Simulation summary

1. gas-phase ligand-exchange reaction SiHBr$_3$ + BH$_3$ → SiH$_2$Br$_2$ + BH$_2$Br: ωB97X-D3(BJ) bond length r(Si–Br) (reactant 1, reacting bond) 2.19 Å, Si–Br Mayer bond order in the first reactant (reacting bond) 1.22, q$_{Hirshfeld}$(Si) in the first reactant 0.28 e, length of the reacting B–H bond in the second reactant 1.20 Å, MBO of the reacting B–H bond in reactant 2 0.98, q$_{Hirshfeld}$(B) in reactant 2 0.18 e
2. protolysis reaction HBr + Si(CH$_3$)$_3$(N(CH$_3$)$_2$) → CH$_4$ + SiBr(CH$_3$)$_2$(N(CH$_3$)$_2$) in the gas phase: ωB97X-D3(BJ) distance between the newly bonded Si and Br atoms in the first product 2.26 Å, first-product Mayer bond order for the newly created Si–Br bond 1.05, partial atomic charge (Hirshfeld) on Si in product 1 0.39 e, length of the newly formed H–C bond in the second product 1.10 Å, MBO(H–C) for the new bond in the second product 1.00
3. product complex for the gas-phase ligand-exchange reaction TiHBr$_3$ + SiH$_4$ → TiH$_2$Br$_2$ + SiH$_3$Br, singlet: ωB97X-D3(BJ) Si-Br bond distance (bond that forms during the reaction) 2.26 Å, MBO(Si–Br) for the bond formed during the reaction 0.94